formula; case; method; remark; result
a single Si adatom on bare InAs(110); -; transition-state theory on rev-vdW-DF2 with r2SCAN+rVV10's prefactor; "the same calculation in r2SCAN+rVV10 missed its lab check on barriers; the adatom is metastable, as it's lower once it enters or rearranges the surface"; "rate per path of hopping in the second easiest direction (25 °C) 0.054 s⁻¹; rate per path of hopping in the second easiest direction (100 °C) 43 s⁻¹; rate per path of hopping in the second easiest direction (250 °C) 86000 s⁻¹; rate per path of hopping in the second easiest direction (400 °C) 5.9e+06 s⁻¹"
InGaZnO4 quenched into the amorphous state at 3 K ps⁻¹; "In atom (with a share of the trapped electrons; neighbours O at 2.06, 2.21, 2.41 and 2.42 Å; nearest metal In at 2.85 Å; 2.13 Å from the defect) at an O vacancy with one H 2.1 Å away (charge -1; as H on metal; the missing O was bonded to 2 In, 1 Ga and 1 Zn; the metals nearest to the vacant site are In at 1.3 Å, In at 2.1 Å, Ga at 2.3 Å, Zn at 2.7 Å and Ga at 3.4 Å)"; r2SCAN meta-GGA; "not checked against measurements; a learned potential made the glass; metals trap two of the electrons, and in HSE06 such forms are almost never as stable as charge +1; without the cell's charged background, about 0.2 eV higher per unit of positive charge; with the core hole its sign may differ"; "initial-state In 1s binding-energy shift (relative to its element's mean in the defect-free film) 0.31 eV; initial-state In 1s binding-energy shift (relative to the same atom without the defect) 0.36 eV"
loss of the cyclic CCHCHCHCH ligand from adsorbed Ir(cyclo-CCHCHCHCH) to the Ir(100) surface, leaving Ir*; -; harmonic transition-state theory on RPBE//rev-vdW-DF2; -; log10 of the backward rate constant in s⁻¹ (300 °C, per site at unit coverages) 9.8
Cl at the asymmetric 60° grain boundary (-9 3 4)/(-5 -1 20) in C11b MoSi2; lowest-energy configuration found, 3.32 solute atoms/nm²; DFT (PBEsol); "not checked against measurements; the solute changed the boundary's structure; counted from an added atom in the bulk, though it's lower there on a host's site; may not be converged with the cell's size; a lower structure may exist"; segregation energy from an interstitial site in bulk MoSi2 (negative if bound) (mean per solute atom) -7.12 eV